Calculated properties

formula & system & functional & remark & classical electron capture barrier at charge +1 from the configuration coordinate diagram [eV] \\
\hline
GaAs (gallium(III) arsenide) & Ga_As defect, net spin 3 μB at charge +1 and 2 μB at charge 0 & HISS & the spin is unsure; from an extrapolated curve; such barriers missed their lab check, and real ones can be far lower & 0.80 \\